Calculated properties

crystal	symmetry	method	calculated band gap [eV]
monoclinic Sr₂P₂S₆	P2₁/c, No. 14	HSE06	4.25
monoclinic KWO₃(OH)·H₂O	P2₁, No. 4	r²SCAN+rVV10	2.96
Na3GaP2	Ibam	HSE06	1.84
tetragonal Ca₂Pd₂Ge	P4/mbm, No. 127	r2SCAN	0.00